DFT results

1. La₂Si₂O₇ in non-crystalline form, reaction La-O + CH3OH → La-OCH3 + H-O of one molecule with one La-O bond, at one 2.36 Å bond picked for a low transition state, with the attacked La bonded to 6 O, and the leaving O to 1 Si and 2 La at angles of 101° and 165° to the bond, with the molecule beside it, before it reacts: r²SCAN+rVV10 (remark: a learned potential made the glass; other bonds change too) Bader charge on La at the site of attack 2.18 e, partial charge (Bader) on the leaving O -1.55 e, Bader effective charge of the O atom originating from the molecule -1.25 e, QTAIM charge of the transferred H atom 0.66 e
2. La₂O₃ in non-crystalline form, reaction La-O + HBr → La-Br + H-O of one molecule with one La-O bond, at one 2.53 Å bond picked for a low transition state, with the attacked La bonded to 6 O, and the leaving O to 4 La at angles of 98°, 106° and 139° to the bond, before the molecule comes: r²SCAN+rVV10 (remark: a learned potential made the glass) Bader charge on La at the site of attack 2.06 e, partial charge (Bader) on the leaving O -1.38 e